{"compound": "TaNi₂B₄", "space_group": "Immm, no. 71", "system": "at 4.5 GPa", "method": "GGA-PBEsol", "cell volume per atom [Å3/atom]": 8.4}